| Crystal | System | Functional | Remark | O 1s BE shift (initial state only) vs. mean O BE of the defect-free film [eV] | O 1s binding energy shift without final-state effects, relative to the same atom in the absence of the defect [eV] |
|---|---|---|---|---|---|
| amorphous gallium-zinc oxide (1:1 Ga:Zn) | O atom (bonded to 2 Ga and 1 Zn; 3.51 Å from the defect) at interstitial H (charge -1; as a hydroxyl; nearest metals Zn at 2.3 Å, Zn at 2.4 Å, Ga at 2.6 Å, Zn at 2.9 Å and Ga at 2.9 Å) | DFT (r2SCAN) | not checked against measurements; a learned potential made the glass; metals trap two of the electrons; includes a lasting rearrangement of the glass; without the cell's charged background, about 0.2 eV higher per unit of positive charge; with the core hole its sign may differ | -0.46 | 0.00 |
| amorphous In-Ga-Zn-O (In:Ga:Zn = 1:1:4) | O atom (bonded to 1 Ga and 3 Zn; 3.91 Å from the defect) at interstitial H (charge +1; as a hydroxyl; nearest metals Zn at 2.3 Å, Ga at 2.4 Å, Zn at 2.5 Å, Ga at 2.6 Å and Zn at 3.1 Å) | DFT (r2SCAN) | not checked against measurements; a learned potential made the glass; includes a lasting rearrangement of the glass; without the cell's charged background, about 0.2 eV higher per unit of positive charge; with the core hole its sign may differ | 0.26 | 0.02 |